Calculated properties

Compound; System; Method; Bond length from Sn to the ligand's O on N [Å]; Minimum Sn–O(H2O) bond distance [angstrom]; Longest Sn–OH2 bond length [angstrom]
aqueous [Sn(NH2OH)(H2O)5]²⁺ ion; "distorted pentagonal pyramidal, singlet, ligand bound by 1 O on N, protonated at amine N; ligand, in any protonation state: hydroxylamine"; B3LYP-D4/C-PCM with no outer waters; 2.174; 2.490; 2.801